Within r2SCAN on HSE06 geometries, the Ta interstitial in alpha-Al$_{2}$O$_{3}$ (R-3c) (charge 0, spin 1/2, about C1 symmetry, nucleus: O with 4 Al at 1.85 to 2.09 Å, 3.16 Å from the atom with the most spin) (remark: in a test radical the isotropic part was over 25% off the all-electron value) is found to have an isotropic ¹⁷O hyperfine constant A$_{iso}$ of -25.8 MHz and an anisotropic ¹⁷O hyperfine coupling constant b (A∥ = a + 2b) of -2.52 MHz.

Ni on a lattice site in Ge-I (most stable configuration of each charge state) was studied in r2SCAN (remark: the spin is unsure), where its minimum principal component of the elastic dipole tensor for q = 0 (positive = expansive) equals -6.9 eV, its intermediate principal elastic dipole component, charge 0 (sign convention: positive = expansive) equals -1.6 eV and its largest principal value of the elastic dipole tensor in charge state 0 (positive for lattice expansion) equals -1.6 eV.